DFT results

| Compound | Space group | System | Functional | Remark | Result | experiment |
|---|---|---|---|---|---|---|
| zincblende GaSb | F-43m | Si-for-Ga substitution | DD-RSH-CAM + a hydrogenic model with r2SCAN's band mass | an unsure finite-size correction; spin-orbit coupling matters here, and is left out; not converged with the cell's size; this method missed its lab check | transition level above valence band (+1/0) 1.01 eV; transition level below conduction band (+1/0) 0.00 eV | - |
| cubic diamond (C) | - | Sc substitutional, ground-state structure at each charge state q | r2SCAN meta-GGA | the spin is unsure | transition level above valence band (+1/0) 0.35 eV; pressure coefficient of the transition level's height above the valence band (+1/0) 2 meV/GPa; pressure coefficient of the transition level's depth below the conduction band (+1/0) 4 meV/GPa | - |
| N vacancy filled by CH3 in a freestanding h-BN monolayer | - | - | dielectric-dependent range-separated hybrid r2SCAN | the same atoms are lower as another defect; one charge is never the lowest in HSE06 (negative U); such values missed their lab check | transition level above valence band (+1/0) 0.29 eV; transition level relative to the vacuum level (+1/0) -7.56 eV; transition level above valence band (0/-1) 7.73 eV; transition level relative to the vacuum level (0/-1) -0.11 eV | - |
| paratellurite (TeO2) | - | In-for-Te substitution | G₀W₀@r2SCAN + r2SCAN relaxation energies | the host's gap may be too narrow; the carriers probably lie mostly on the host's atoms; not converged with the cell's size; not checked against measurements | transition level above valence band (-1/-3) 3.41 eV | - |
| macedonite (PbTiO3) | - | Ta-for-Ti substitution | r2SCAN with HSE06 band edges + a polaron self-interaction correction | spin-orbit coupling matters here, and is left out; less sure for a partly filled d or f shell; the host's gap is unsure; this method missed its lab check | transition level above valence band (+1/0) 2.89 eV; transition level below conduction band (+1/0) 0.17 eV | - |
| N on an inner site of S in free-standing monolayer TiS3 | - | - | r2SCAN+rVV10 with spin–orbit coupling | such values missed their lab check | transition level above valence band (+1/0) -0.35 eV; transition level below conduction band (+1/0) 0.87 eV; transition level relative to the vacuum level (+1/0) -5.93 eV; transition level above valence band (0/-1) 0.46 eV; transition level below conduction band (0/-1) 0.05 eV; transition level relative to the vacuum level (0/-1) -5.12 eV | - |
| complex of W-site vanadium and a neighboring hydrogen adatom in freestanding single-layer 2H-WSe2 | - | - | dielectric-dependent range-separated hybrid r2SCAN | the same atoms are lower as another defect; such values missed their lab check | transition level above valence band (+1/0) -0.01 eV; transition level below conduction band (+1/0) 2.59 eV; transition level relative to the vacuum level (+1/0) -5.78 eV; transition level above valence band (0/-1) 1.77 eV; transition level below conduction band (0/-1) 0.81 eV; transition level relative to the vacuum level (0/-1) -4.00 eV | - |
| monoclinic HfO2 | P2_1/c | Te-for-O substitution, 4-coordinate O site, mean O–Hf bond length 2.20 Å, spin-only moments 1 μB (charge +5) and 0 μB (charge +4), charge +5 in a higher-lying local minimum | HISS | it has rearranged away from the named sites; one charge is never the lowest (negative U); an unsure charge correction; this method missed its lab check | transition level above valence band (+5/+4) 1.11 eV; transition level below conduction band (+5/+4) 5.47 eV | - |
| rutile (TiO2) | - | N interstitial | HSE06 hybrid DFT | a lower state may be missing; the host's gap is unsure; this method missed its lab check | transition level above valence band (+3/-1) 2.17 eV; transition level below conduction band (+3/-1) 1.24 eV; transition level above valence band (-1/-3) 2.82 eV; transition level below conduction band (-1/-3) 0.59 eV | - |
| diamond cubic Si | - | H substitutional | G₀W₀@r2SCAN + r2SCAN relaxation energies | not converged with the cell's size; not checked against measurements | transition level above valence band (+1/0) 0.42 eV; transition level above valence band (0/-1) 1.01 eV | Si (Fd-3m): defect level below the conduction band 0.16 eV (for H, donor, DLTS), defect level below the conduction band 0.6 eV (for H, acceptor (0/-), isolated atomic hydrogen) |
| antimony atom replacing tin in a free-standing SnO monolayer | - | - | HSE06 hybrid DFT | one charge is never the lowest in HSE06 (negative U); such values missed their lab check | transition level above valence band (+1/0) 2.60 eV; transition level below conduction band (+1/0) 1.39 eV; transition level relative to the vacuum level (+1/0) -3.50 eV; transition level above valence band (0/-1) 2.49 eV; transition level below conduction band (0/-1) 1.50 eV; transition level relative to the vacuum level (0/-1) -3.61 eV | - |
| beta-MoSi2 | - | B-for-Si substitution | r2SCAN with HSE06 band edges + a hydrogenic model with r2SCAN's band mass | an unsure finite-size correction; this method missed its lab check | transition level above valence band (0/-1) 0.00 eV; transition level below conduction band (0/-1) 0.54 eV | - |
| Mo-site Ru in free-standing 2H-MoS2 single layer | - | - | r2SCAN+rVV10 with spin–orbit coupling | such values missed their lab check | transition level above valence band (0/-1) 1.80 eV; transition level below conduction band (0/-1) -0.07 eV; transition level relative to the vacuum level (0/-1) -4.33 eV | - |
| diamond-cubic Ge | - | Cu substitutional | HSE06 + a hydrogenic model with r2SCAN's band mass | an unsure finite-size correction; spin-orbit coupling matters here, and is left out; less sure for a partly filled d or f shell; this method missed its lab check | transition level above valence band (0/-1) 0.01 eV; transition level below conduction band (0/-1) 0.75 eV | Ge (Fd-3m): defect level above the valence band 0.04 eV (for Cu, acceptor, first hole), defect level below the conduction band 0.26 eV (for Cu, acceptor) |
| 4H-SiC | - | Ru-for-Si substitution, ground-state structure at each charge state q | r2SCAN meta-GGA | not checked against measurements | transition level above valence band (0/-1) 2.31 eV; pressure coefficient of the transition level's height above the valence band (0/-1) 6 meV/GPa; pressure coefficient of the transition level's depth below the conduction band (0/-1) -3 meV/GPa | - |
| MgO (magnesium oxide) | Fm-3m | Ti interstitial | r2SCAN with HSE06 band edges | a lower state may be missing; less sure for a partly filled d or f shell; the host's gap may be too narrow | transition level above valence band (+2/+1) 4.90 eV; transition level below conduction band (+2/+1) 1.64 eV; transition level above valence band (+1/0) 6.34 eV; transition level below conduction band (+1/0) 0.19 eV | - |
| 2H-AlN | - | complex of an Al monovacancy and the H interstitial, ground-state structure at each charge state q | DD-r2SCAN | not checked against measurements | transition level above valence band (-1/-2) 2.87 eV; pressure coefficient of the transition level's height above the valence band (-1/-2) 8 meV/GPa; pressure coefficient of the transition level's depth below the conduction band (-1/-2) 36 meV/GPa | - |
| CdI2-type HfS2 | - | Ge-for-S substitution | DD-RSH-CAM | not converged with the cell's size | transition level above valence band (+4/0) 1.37 eV; transition level below conduction band (+4/0) 0.67 eV | - |
| single Pb impurity atom in fluorosilicate glass (FSG) (SiOF) with 7% F | - | energetically preferred site of each cell, arithmetic mean over cells | PBEsol on r2SCAN geometries | not checked against measurements; the glass is a bond-switching model | transition level above valence band (+2/+1) 2.34 eV; transition level above valence band (+1/0) 4.10 eV | - |
| Cl on As's site in free-standing monolayer arsenene (buckled honeycomb) | - | - | r2SCAN+rVV10 with spin–orbit coupling | depends on the cell's size; the same atoms are lower as another defect; such values missed their lab check | transition level above valence band (+1/0) -0.34 eV; transition level below conduction band (+1/0) 2.14 eV; transition level relative to the vacuum level (+1/0) -5.89 eV | - |
| alpha-quartz SiO2 | P3221 | Ir on Si's site | HSE06 hybrid DFT | spin-orbit coupling matters here, and is left out; less sure for a partly filled d or f shell; the host's gap may be too narrow | transition level above valence band (-2/-3) 7.16 eV; transition level below conduction band (-2/-3) 0.66 eV; transition level above valence band (-3/-4) 7.44 eV; transition level below conduction band (-3/-4) 0.39 eV | - |
| FeSi-type RuSi | P213 | interstitial Co | DD-RSH-CAM | an unsure finite-size correction; a lower state may be missing; spin-orbit coupling matters here, and is left out; less sure for a partly filled d or f shell; this method missed its lab check | transition level above valence band (+1/0) 0.20 eV; transition level below conduction band (+1/0) 0.26 eV | - |
| ordered Ga0.125Al0.875N | Cm | Mg-for-Ga substitution, alloy with an ordered atomic arrangement | r2SCAN with HSE06 band edges + a polaron self-interaction correction | may be too deep; the host's gap may be too narrow; this method missed its lab check | transition level above valence band (0/-1) 1.03 eV; transition level below conduction band (0/-1) 4.20 eV | - |
| Cl on N's site in free-standing monolayer ZrNCl (β) | - | - | HSE06 hybrid DFT | depends on the cell's size; the same atoms are lower as another defect; such values missed their lab check | transition level above valence band (+1/0) 2.39 eV; transition level below conduction band (+1/0) 0.50 eV; transition level relative to the vacuum level (+1/0) -5.04 eV | - |
| wurtzite GaN | P6_3mc | Rh-for-Ga substitution | G₀W₀@r2SCAN + r2SCAN relaxation energies | less sure for a partly filled d or f shell; the host's gap may be too narrow; not converged with the cell's size; not checked against measurements | transition level above valence band (+2/+1) 1.04 eV | - |
| monoclinic ZrO2 | - | Cr interstitial | HSE06 hybrid DFT | a lower state may be missing; less sure for a partly filled d or f shell; a charge may not be stable; the host's gap may be too narrow; this method missed its lab check | transition level above valence band (+1/0) 4.84 eV; transition level below conduction band (+1/0) 0.42 eV; transition level above valence band (0/-1) 5.01 eV; transition level below conduction band (0/-1) 0.26 eV | - |
| single Li adatom on a freestanding 1T-SnS2 monolayer | - | - | r2SCAN+rVV10 | depends on the cell's size; such values missed their lab check | transition level above valence band (0/-1) 2.20 eV; transition level below conduction band (0/-1) -0.25 eV; transition level relative to the vacuum level (0/-1) -4.91 eV | - |
| S-site N in free-standing 2H-WS2 single layer | - | - | HSE06 hybrid DFT | such values missed their lab check | transition level above valence band (+1/0) -0.12 eV; transition level below conduction band (+1/0) 2.48 eV; transition level relative to the vacuum level (+1/0) -6.23 eV; transition level above valence band (0/-1) 1.02 eV; transition level below conduction band (0/-1) 1.34 eV; transition level relative to the vacuum level (0/-1) -5.09 eV | - |
| β-Si3N4 | - | Sb-for-Si substitution, ground-state structure at each charge state q | HSE06 hybrid DFT | not checked against measurements | transition level above valence band (+1/-1) 2.90 eV; pressure coefficient of the transition level's height above the valence band (+1/-1) -2 meV/GPa; pressure coefficient of the transition level's depth below the conduction band (+1/-1) 16 meV/GPa | - |
| cubic Sc2O3 | - | complex of a F-for-O substitution and the H interstitial, ground-state structure at each charge state q | r2SCAN meta-GGA | the pair may not be bound; not checked against measurements | transition level above valence band (+2/0) 2.67 eV; pressure coefficient of the transition level's height above the valence band (+2/0) -1 meV/GPa; pressure coefficient of the transition level's depth below the conduction band (+2/0) 9 meV/GPa | - |
| ordered In0.75Al0.25As | P-43m | Ta-for-In substitution, alloy with an ordered atomic arrangement | r2SCAN+rVV10 with HSE06 band edges | spin-orbit coupling matters here, and is left out; less sure for a partly filled d or f shell | transition level above valence band (+2/+1) 0.39 eV; transition level below conduction band (+2/+1) 0.65 eV; transition level above valence band (+1/0) 0.86 eV; transition level below conduction band (+1/0) 0.18 eV | - |
| Mo-site Ta in free-standing 2H-MoTe2 single layer | - | - | rev-vdW-DF2 | depends on the cell's size; such values missed their lab check | transition level above valence band (+1/0) -0.21 eV; transition level below conduction band (+1/0) 1.31 eV; transition level relative to the vacuum level (+1/0) -5.29 eV | - |